First-principles data

Compound & Space group & Case & Theory & Remark & Result \\
\hline
Ir3Co5 & Fmm2 & -2.4% biaxial strain in the (100) plane & SevenNet-0 (machine-learned potential) & - & mean atomic volume 12.0 Å3/atom \\
ScSbTe3 & - & sheet & PBEsol & doubtful & valence band maximum below the vacuum level 4.53 eV \\
CoNi$_{3}$Ge$_{2}$Si$_{2}$ & P4mm, tetragonal & uniaxial strain ∥ [001]: -1.6% & LDA & - & electronic DOS in a window of about ±0.2 eV centered on the Fermi energy 0.234 states/eV per atom \\
CoPS$_{4}$ & - & two-dimensional (2D) nanosheet & LDA & - & valence band maximum below the vacuum level 5.65 eV \\